First-principles data

ωB97M-V/SMD//B3LYP-D4 gives the aqueous cleavage of the Si-O bond of Si(OSiH3)2(OH)-OSiH3 (a cluster model of SiO2) by F⁻ with NH4⁺ (3 further explicit waters, etchant at 1 mol/L, its parts already together, associative path) (remark: this method missed its lab check; the change with temperature is unreliable) an effective activation Gibbs energy at 80 °C (maximum rise above the lowest preceding minimum, reactants included) of 82.1 kJ/mol and a log10(k_Eyring/s⁻¹) per bond at 80 °C with 1 mol/L pre-associated etchant of 0.7.
ωB97M-V/SMD//B3LYP-D4 predicts that the hydrolysis of the Si–O bond of Si(OH)3-OH in aqueous solution (model with 3 extra explicit waters, reacting associatively in pure water) (remark: this method missed its lab check; the change with temperature is unreliable) has an effective activation Gibbs energy at 80 °C (maximum rise above the lowest preceding minimum, reactants included) of 103.5 kJ/mol, a lg(k/s⁻¹) per bond from Eyring theory in pure H2O at 80 °C of -2.4, an effective activation Gibbs energy at 160 °C (maximum rise above the lowest preceding minimum, reactants included) of 118.8 kJ/mol and a lg(k/s⁻¹) per bond from Eyring theory in pure H2O at 160 °C of -1.4.
ωB97M-V/SMD//B3LYP-D4 predicts that the cleavage of the Si-H bond in SiF3-H by aqueous F⁻ (associative pathway, 3 additional explicit waters, etchant concentration 1 mol/L) (remark: this method missed its lab check; the change with temperature is unreliable) has an effective activation Gibbs energy at 80 °C (maximum rise above the lowest preceding minimum, reactants included) of 79.3 kJ/mol and a log10(k_Eyring/s⁻¹) per bond at 80 °C with 1 mol/L etchant of 1.1.
ωB97M-V/SMD//B3LYP-D4 predicts that Si–O bond cleavage in Si(OH)F2-OSiH3 (a cluster model of SiO2) by F⁻ in aqueous solution (no further explicit waters, etchant at 1 mol/L, associative path) (remark: this method missed its lab check; the change with temperature is unreliable; with so few waters the separated reactants lie too high, so the etchant seems too reactive) has an effective activation Gibbs energy at 80 °C (maximum rise above the lowest preceding minimum, reactants included) of 93.3 kJ/mol and a log10(k_Eyring/s⁻¹) per bond at 80 °C with 1 mol/L etchant of -0.9.